{"formula": "Ga2CO", "sg": "R3m", "case": "(11-20) surface, 8.2 Å film", "xc": "DFT (PBE)", "conduction band minimum below the vacuum level [eV]": 4.90}
{"formula": "MgInAlO4 (magnesium indium aluminum oxide)", "sg": "R3m", "case": "(11-20) slab, 8.3 Å thick", "xc": "optB86b-vdW", "calculated band-gap energy [eV]": 1.74}
{"formula": "B2 CsH", "case": "(110) slab, 5.4 Å thick", "xc": "DFT (PBE)", "calculated band-gap energy [eV]": 2.11, "measured": "CsH (Fm-3m): band gap 4.4 eV (at zero pressure)"}
{"formula": "Na3BN2", "sg": "P21/c", "case": "neutral interstitial B, 24 atoms per supercell, pure elements as reference", "xc": "DFT-LDA", "remark": "doubtful: it includes the strain energy of another functional's geometry", "E_f [eV]": 2.61}
{"formula": "NiAl intermetallic", "sg": "R-3m", "xc": "DFT (PBEsol)", "ρ × λ parallel to the c axis [10⁻¹⁶ Ω m²]": 7.109}
{"formula": "Li2O (lithium oxide)", "sg": "R-3m", "case": "biaxially strained by +2% in the (111) plane", "xc": "PBEsol+D3(BJ)", "calculated largest Eg near the Fermi energy [eV]": 4.790, "calculated energy separation between the highest filled and lowest empty states [eV]": 4.790, "measured": "unstrained Li2O (Fm-3m): band gap 8.0 eV (single crystal)"}
{"formula": "AlIn3O6", "sg": "R3", "xc": "DFT (PBE)", "total (electronic + ionic) dielectric constant": 13.8}
{"formula": "In4AlGaP3As3", "sg": "Cm", "xc": "DFT-LDA", "formation energy from the elements [eV atom⁻¹]": -0.27}
{"formula": "Ca2PdCd intermetallic", "case": "(010)-oriented slab, approximately 8 Å thick, indexed in the unit cell of the ordered structure", "xc": "rVV10", "electron work function [eV]": 3.09}
{"formula": "In5BN6", "sg": "P31m", "case": "Cd atom occupying an In lattice site (site 2 of 2), 1 out of 15", "xc": "DFT (PBEsol)", "remark": "doubtful: it includes the strain energy of another functional's geometry", "substitutional energy [eV]": 1.78}
{"formula": "Hf2TaC3 (hafnium tantalum carbide)", "sg": "C2/m", "xc": "DFT (PBEsol)", "density of electronic states g(E) within roughly 0.4 eV on either side of the Fermi level [states/eV per atom]": 0.231}
{"formula": "Cs4NCl", "sg": "P-43m", "case": "C atom occupying a N lattice site, 1 out of 4", "xc": "DFT (PBEsol)", "lattice parameter a [Å]": 7.240, "average distance from the dopant site to its 4 nearest neighbors [Å]": 3.129, "change in average atomic volume [%]": 2.762}